Simulation summary

DFT-r2SCAN predicts that GeNRhSr (space group No. 129) has an average QTAIM atomic volume of Sr of 18.2 Å^3, an average QTAIM atomic volume of Rh of 19.7 Å^3, an average QTAIM atomic volume of Ge of 13.8 Å^3 and an average QTAIM atomic volume of N of 19.4 Å^3.

DFT-r2SCAN gives CuNi2Pt3 (space group No. 123) an average QTAIM atomic volume of Ni of 9.8 Å^3, an average QTAIM atomic volume of Pt of 16.6 Å^3 and an average QTAIM atomic volume of Cu of 10.2 Å^3.